formula	space group	case	functional	surface energy [J/m²]
Bi2O2S	I4/mmm	(100) surface, 7.6 Å film	DFT-LDA	0.69